{"formula": "Al", "sg": "Fm-3m", "case": "kink in a step parallel to the [011] direction on the (100) facet, unreconstructed, from the vicinal (11 -2 1) surface with kinks 8.5 Å apart and terraces 10.4 Å wide", "xc": "r2SCAN+rVV10 on rescaled PBEsol geometries", "remark": "this method missed its lab check; not converged with the slab's thickness or the k-mesh", "kink formation energy [meV]": 119, "mean distance between thermal kinks (estimated at 25 °C for independent kinks) [nm]": 15, "mean distance between thermal kinks (estimated at 200 °C for independent kinks) [nm]": 2.9, "mean distance between thermal kinks (estimated at 400 °C for independent kinks) [nm]": 1.4}